Computed values

1. Cs2RbBi3Te2SSe3 (space group P1): r2SCAN meta-GGA ΔHf -0.8 eV/atom
2. cubic Al₂MnV (space group F4̄3m), -2% uniaxial deformation along [110]: HSE06 hybrid DFT ρ_calc 5.319 g/cc, ⟨dNN⟩ 2.489 Å, smallest first-neighbour distance of vanadium 2.453 Å, largest V–ligand distance in the first coordination shell 2.611 Å, strain averaged over the two transverse directions 0.979 %
3. BaTl2 (space group Imma): HSE06 hybrid DFT DOS within ~0.2 eV of EF 0.249 states/eV per atom
4. tetragonal AgAl₇Ca₂ (space group P4̄m2): PET-MAD-S 1.6 (machine-learned potential) c44 30.92 GPa, Poisson's ratio (Voigt–Reuss–Hill average) 0.287, longitudinal acoustic velocity (polycrystalline average) 5.793 km/s, isotropic aggregate VS 3.168 km/s, ΘD (elastic) 382.3 K
5. rhombohedral BiInS₂ (space group R3̄m): DFT (PBEsol) cell volume per atom 25 Å³/atom
6. tetragonal NNb₂Zr (space group P4/nmm): PET-OMAD-S (machine-learned potential) (remark: without LO-TO splitting) highest phonon wavenumber at q = 0 (without LO–TO splitting) 515 cm⁻¹
7. CuAlS2 (space group P63/mmc): PBEsol+D3(BJ) ΔHf -0.8 eV/atom
8. BaCa (space group Pmmn), on the lattice of BaSr: r2SCAN meta-GGA DOS within ~0.2 eV of EF 1.346 states/eV per atom, mean Fermi speed 2.355 10⁵ m/s, free-carrier plasma energy averaged over all directions 1.847 eV, bulk resistivity × MFP, directional mean 43.95 10⁻¹⁶ Ω m²
9. orthorhombic RuSi₂Ti₂ (space group Immm): r2SCAN meta-GGA ΔHf -0.8 eV/atom
10. monoclinic GaK₂Se₆Tl (space group Cm): DFT (PBEsol) cell length a 10.21 Å, b-axis lattice constant 7.501 Å, lattice parameter c 7.351 Å, ρ_calc 4.895 g/cc, ⟨dNN⟩ 2.705 Å, conventional-cell β 95.44 deg
11. tetragonal PSc₂Se (space group P4/mmm): MACE-MPA-0 (machine-learned potential) Hill-averaged shear modulus GH 63.24 GPa, VRH-averaged elastic modulus E 154.1 GPa, c11 170.7 GPa, c12 78.88 GPa, c13 23.91 GPa, c33 226.0 GPa
12. orthorhombic MoN₄Nb₂Ti (space group Pmm2): rev-vdW-DF2 ΔHf -1.3 eV/atom
13. tetragonal CuNiPd₆Zn₄ (space group I4/mmm): DFT (PBEsol) cell volume per atom 13 Å³/atom
14. orthorhombic AgCu₂Ir (space group Pmmm): MACE-MPA-0 (machine-learned potential) K0 130 GPa
15. K2Li2SeTe (space group P4mm), +1.2% uniaxial strain along [110]: r2SCAN meta-GGA strain energy per atom 0.504 meV per atom, uniaxial normal stress (compression negative) 0.487 GPa
16. InGaSe2 (space group P3m1), at 1 GPa: HSE06+D3 cell volume per atom 26 Å³/atom